compound; space group; system; functional; remark; result; experiment
cadmium germanium phosphide chalcopyrite; -; -; HSE06 hybrid DFT; -; "lattice constant a 5.762 Å; lattice constant c 10.84 Å; density 4.561 g/cm³; mean distance to the nearest neighbour 2.393 Å; shortest distance from Ge to its first shell of neighbours 2.334 Å; longest distance from Ge to its first shell of neighbours 2.334 Å"; a = 5.74, c = 10.776 Å (chalcopyrite, 298 K), density = 4.48 g/cm³ (chalcopyrite)
Hf2ZrSnS8; P-1; C2/m order; r2SCAN+D3(BJ); -; volume 22.6 Å³ per atom; -
monoclinic B2S2O9; C2; P = 1.5 GPa; rev-vdW-DF2; -; mean electron effective mass 0.68 electron masses; -
tetragonal ZnGaAlS4; I-4; -; r2SCAN meta-GGA; -; volume 20.9 Å³ per atom; -
monoclinic AgZn2InSe4; Pm; -; r2SCAN meta-GGA; -; bulk modulus 56 GPa; -
rhombohedral Bi4Se3Te3; R3m; +1.6% strain applied along the [11-20] axis; rev-vdW-DF2; -; "energy relative to the unstrained cell 1.293 meV/atom; uniaxial stress, positive in tension 0.815 GPa"; -
tetragonal Sc5Co4In; P4/mmm; -; DFT (PBEsol); -; "density 5.968 g/cm³; mean distance to the nearest neighbour 2.705 Å; lattice constant a 3.102 Å; lattice constant c 16.64 Å; mean distance from the In site to its 12 nearest neighbours 3.103 Å"; -
tetragonal FeAg8; I4/mmm; -; DFT-LDA; doubtful: it includes the strain energy of another functional's geometry; formation energy 0.18 eV per atom; -